Simulation summary

At the the Bethe-Salpeter equation (on r²SCAN's bands) level, TaI3F6 in P1 shows a BSE binding energy of the lowest singlet exciton of 1.797 eV, an E(first bright exciton) − E(S_1) of 555 meV, a total oscillator strength of the lowest bright exciton of 0.16 per nm³, a polarization-maximized oscillator strength of the lowest bright excitonic transition of 0.5 per nm³ and a singlet–triplet energy gap ΔE_ST of 553.8 meV.

According to the Bethe-Salpeter equation (on r²SCAN's bands), CaCN2 in R-3m, rhombohedral has a BSE binding energy of the lowest singlet exciton of 1.541 eV, an E(first bright exciton) − E(S_1) of 201 meV, a total oscillator strength of the lowest bright exciton of 0.24 per nm³, a polarization-maximized oscillator strength of the lowest bright excitonic transition of 0.4 per nm³ and a singlet–triplet energy gap ΔE_ST of 565.7 meV.